First-principles data

At the r2SCAN level, Pd2SiGe in Pmc21 (remark: doubtful: it includes the strain energy of another functional's geometry) shows an energy of mixing from PdGe and PdSi in the Pnma structure of 14.30 meV/atom.